Calculated properties

According to PBEsol ΔSCF on r2SCAN geometries, Cu on Hf's site in monoclinic HfO2 (space group P21/c) (charge -3, atom: Hf with 7 O at 1.95 to 2.32 Å, 3.4 Å from the defect) (remark: such values missed their lab check, which had only other elements; the frozen core may make Hf's shifts 10 to 20% too large) has a Hf 4f core-level shift relative to the perfect crystal of -0.98 eV.